Calculated properties

[PET-OMat-S (machine-learned potential)] Al3BGaN5 (space group Cm, monoclinic) (remark: doubtful: the cell and its end members may not have kept one structure): excess enthalpy over a mechanical mixture of Imm2 Ga2Al3N5 and Imm2 B2Al3N5 = 35.55 meV atom⁻¹